## reaction Al(N(CH3)2)Cl2* → Al(N(CH3)2)Cl* + Cl* on Al/Cu-terminated θ-CuAl2(101)
rev-vdW-DF2 results
aluminum-chlorine distance in the activated complex (bond being broken): 3.03 angstrom
transition-state imaginary-mode wavenumber with immobile slab atoms, sign dropped: 81 cm-1
net Bader charge on the adsorbate in the activated complex: -0.90 e
ZPE correction to the forward barrier: -0.01 eV